Simulation summary

With r2SCAN, we obtain for the neutral point defect V_Au in Al₇AuLa₂ (P4mm, No. 99) (40 atoms/cell) a DOS near EF (about ±0.4 eV) of 0.346 states/eV per atom.
With HSE03, we obtain for the neutral point defect Al_Rh (site 1 of 2) in Al₁₆Rh₇Ti₆ (Fm3̄m, No. 225) (29 atoms/cell) a DOS near EF (about ±0.4 eV) of 0.267 states/eV per atom.
With r2SCAN+SOC, we obtain for the neutral point defect V_In (11-fold site) in In₆Pt₄Ba (P6̄m2, No. 187) (33 atoms/cell) a DOS near EF (about ±0.4 eV) of 0.376 states/eV per atom.
Calculations on the neutral point defect V_Ba (site 1 of 2) in Ba₈Sb₅Te (I4̄, No. 82) (28 atoms/cell) with HSEsol yield a DOS near EF (about ±0.4 eV) of 0.707 states/eV per atom.
With vdW-DF-cx, we obtain for the neutral point defect Al_Cu (next to 6 Al and 4 Cu) in Al₇Cu₅Zr (C2, No. 5) (26 atoms/cell) a DOS near EF (about ±0.4 eV) of 0.279 states/eV per atom.
Calculations on NiPtBa₆ (P3̄1c, No. 163) with LDA yield a DOS near EF (about ±0.4 eV) of 0.857 states/eV per atom.
Calculations on the point defect Pt_Pd (site 4 of 4) in Ni₃Pd₄Co₇ (P3m1, No. 156) (x_Pt = 25%) with r2SCAN yield a DOS near EF (about ±0.4 eV) of 0.895 states/eV per atom, a spin polarization near the Fermi level of -62.06 %, a net spin magnetization integrated over the cell of 16.25 μ_B and a maximum local spin moment of 2.059 μ_B.
Calculations on ordered Pd₃Te₀.₅S₀.₅ (Amm2, No. 38) with PBEsol yield a DOS near EF (about ±0.4 eV) of 0.615 states/eV per atom.
With v2-sregTM, we obtain for the neutral point defect V_Fe in FeLaSi₃ (I4mm, No. 107) (25 atoms/cell) a DOS near EF (about ±0.4 eV) of 0.433 states/eV per atom.
Calculations on the point defect Ag_Au in Au₂Y₅Sb (I4/mcm, No. 140) (site fraction 1/8) with r2SCAN+SOC yield a DOS near EF (about ±0.4 eV) of 0.771 states/eV per atom.
Calculations on Al₅W (P6₃22, No. 182) with HSE06 yield a DOS near EF (about ±0.4 eV) of 0.146 states/eV per atom.
Calculations on the point defect Ga_Ta in TaSi₄C₅ (P3m1, No. 156) (site fraction 1/4) with PBEsol yield a DOS near EF (about ±0.4 eV) of 0.108 states/eV per atom.